Computed values

Q: What does r²SCAN give for CeRuIn₅ (P4/mmm, tetragonal)?
A: The ρλ along the worst axis is 26.7 ×10⁻¹⁶ Ω m².